DFT results

O vacancy near the interface of SiO2 deposited on the polar faces of GaN, 1.4 Å into the amorphous SiO2 from interface 2, the N face, (000-1), of GaN against SiO2, at a site bonded to 2 Si by HISS (remark: one site in one model; includes a wider rearrangement of the stack; not converged with the cell's size; the same calculation in HSE06 missed its lab check) -> ε(+2/0) − E_VBM, GaN 2.82 eV
N vacancy with added F near the interface of Al2O3 on GaN(0001), 1.5 Å into the GaN from interface 1, the Ga face, (0001), of GaN against Al2O3 by HSE06 (remark: one site in one model; a metastable level; this method missed its lab check) -> ε(+2/+1) − E_VBM, GaN 2.60 eV, ε(+1/0) − E_VBM, GaN 1.81 eV